First-principles data

Formula, Space group, Case, Theory, Result
Au₂Ti₆N₅, P4/mmm, -, DFT (r2SCAN), mean atomic volume 12.0 A^3/atom
Ca₃CdZnAs₂S₂, R3̄m, -, a fit to the RPA's screening (on r2SCAN's bands), reciprocal screening length 1.24 Å⁻¹
BaLa2Al2TiO9, P3c1, -, DFT (r2SCAN), calculated density 6.34 g/cm^3; energy relative to the most stable decomposition products 33 meV atom⁻¹; cohesive energy Ec 6.67 eV/atom
Ag₃PaO₄, C2/m, -, DFT (r2SCAN), E_f -1.65 eV/atom
KGdHfO4, Pnma, -, DFT (r2SCAN), largest site-resolved magnetic moment 6.83 μB; net magnetization 0.00 T; energy gain of the FM state over the most stable alternative spin configuration -4 meV per magnetic atom
Bi₃Sc₃Mo₂Se₁₃, P312, -, HSE06+D3, net magnetization 0.00 μB per atom
Ba₂YAlO₅, P2₁/m, site: Ba, "an estimate of Ce³⁺'s light (r2SCAN+U ΔSCF and a learned potential's force constants, scaled to measurement)", "estimated Eem (Ce³⁺, 5d→4f) 2.53 eV"
Sn2NbVB4O6N4, P312, -, hybrid DFT (HSE06), computed band gap 2.53 eV
Rh₇PdZn₆Te, Pmm2, -, DFT (r2SCAN), calculated density 10.40 g/cm^3; energy relative to the most stable decomposition products 27 meV atom⁻¹; cohesive energy Ec 3.96 eV/atom; DOS(EF) 0.41 per eV per atom
Pr₇SBr₁₂, R3̄, -, r2SCAN+rVV10, calculated density 5.10 g/cm^3; energy relative to the most stable decomposition products 2 meV atom⁻¹; DOS(EF) 0.09 per eV per atom
Rb2CaInOF5, I4mm, -, hybrid DFT (HSE06), computed band gap 4.66 eV
SrLa₁₂Sn₂TcO₂₄, R3̄, -, DFT (r2SCAN), mean atomic volume 17.4 A^3/atom
HgAl₂SiSe₄S₂(001) surface, P4̄, -, r2SCAN+rVV10, ionisation potential from a semi-local functional 6.38 eV; semilocal EA 4.68 eV
Ba₂Sr₂O(O₂)₃, P4/mmm, -, hybrid DFT (HSE06), computed band gap 3.40 eV
Zr₃O₃N₂(100) surface, Cm, -, DFT (r2SCAN), surface formation energy 1.32 J/m^2
Rb₅Ba₄Ta₄O₁₆(010) surface, Cmmm, -, r2SCAN+rVV10, surface formation energy 0.07 J/m^2